Simulation summary

Hf(OMe)4 adsorbed on Si(100)-(2×1), with one OH and one H on each dimer, and every OH on the same side of the row, coverage 0.85 per nm², intact
functional: rev-vdW-DF2//r²SCAN+rVV10
remark: not checked against measurements; counts from the monomer, though the vapour can be largely dimers
binding energy to the surface (negative if bound): -1.13 eV

atomic Si adsorbed on Ni(111)
functional: rev-vdW-DF2
adsorbate net charge from Bader charge analysis: 0.53 e
adsorption-induced work function change at a coverage of one adsorbate per 0.85 nm²: -0.13 eV
highest unscaled harmonic adsorbate frequency ω_max: 333 cm⁻¹